Calculated properties

β-Si3N4(0001) with 6.0 NH and 6.0 Si-H per nm², etch step (*N)2(*NH)SiH + HF(g) + NH3(g) → (*N)(*NH)SiHF + *NH + NH3(g) (HF breaking the Si-N back bond (to *N), with NH3 as the proton's relay), in-plane cell area of 1.50 nm² by HSE06-D3(BJ)//r2SCAN+rVV10 with a ωB97M-V cluster correction (remark: r2SCAN+rVV10 missed its lab check on barriers) => activation barrier (from the adsorbed state) 1.17 eV, transition-state energy (relative to the separated reactants) 0.15 eV, reverse barrier (from the adsorbed products) 0.45 eV
dimerized Ge(100)-(2×1) with one terminal Ge-Br bond per dimer atom, etch step (*Ge)2(*GeBr)GeBr + MeOH(g) → (*Ge)2(*GeBr)Ge(OCH3) + HBr(g) (MeOH replacing Br), in-plane cell area of 1.28 nm² by rev-vdW-DF2//r2SCAN+rVV10 (remark: r2SCAN+rVV10 missed its lab check on barriers; the saddle may be that of another motion) => activation barrier (from the adsorbed state) 0.98 eV, transition-state energy (relative to the separated reactants) 0.78 eV, reverse barrier (from the adsorbed products) 0.36 eV, overall barrier (largest rise from any state to a later one, desorption included) 0.98 eV
wurtzite-phase ZnO(10-10) carrying 3.0 terminal OH/nm², 3.0 bridging OH/nm² and 3.0 H2O/nm², reaction O-H* + ZrCp(NMe2)3 → O-Zr(C5H5)(NMe2)2* + HNMe2 (first ligand exchange), surface supercell of 1.34 nm² by HSE06-D3(BJ)//r2SCAN+rVV10 (remark: r2SCAN+rVV10 missed its lab check on barriers; a higher saddle may lie on the way; the saddle covers only a later part of the step; the saddle may be that of another motion) => activation barrier (from the start of the path) 0.41 eV, transition-state energy (relative to the separated reactants) -1.00 eV, overall barrier (largest rise from any state to a later one, desorption included) 0.41 eV
otherwise adsorbate-free InAs(110) surface, reaction AsH2C(CH3)3(g) + Cl* → AsHC(CH3)3* + HCl(g) (exchange with a surface group; the molecule's H atom bonds to the surface group's Cl atom, and the rest of the molecule stays on the surface) at a surface In atom, H* on an As next to the site, 1.57 nm² cell by rev-vdW-DF2//r2SCAN+rVV10 (remark: not checked against measurements; a lower path may exist; no saddle was found; the barrier may be largely the molecule's release from another site) => activation barrier (from the adsorbed state) 1.54 eV